Simulation summary

crystal  system  functional  remark  Hirshfeld spin moment of Cd [Bohr magnetons]  total magnetic moment [Bohr magnetons]
lone cadmium atom on a free-standing one-layer 1T-HfSe2 membrane with one missing Se atom in the top face  at the transition state for passing through  r2SCAN+rVV10  the spin state depends on the k-mesh  0.04  2